Simulation summary

calcite-type InBO3
functional: PBEsol, with HSE06's band energies
m*_DOS,h (HSE06 bands): 5.84 m_0
ab-plane electron mobility μ_e for tetragonal, trigonal or hexagonal symmetry: 82 cm²/(V s)
μ(m*_DOS/m_0)^(3/2) for electrons: 22 cm²/(V s)
electron mobility μ_n parallel to c (tetragonal, trigonal or hexagonal symmetry): 50 cm²/(V s)

Ba1 P10 Si7 (P1)
functional: PBEsol, with HSE06's band energies
m*_DOS,h (HSE06 bands): 2.35 m_0
μ(m*_DOS/m_0)^(3/2) for electrons: 61 cm²/(V s)